Simulation summary

KFeSb in P4/nmm
functional: r²SCAN+rVV10
calculated density: 4.46 g/cm^3
ΔE vs. competing phases: 171 meV atom⁻¹
cohesive energy per atom: 3.09 eV/atom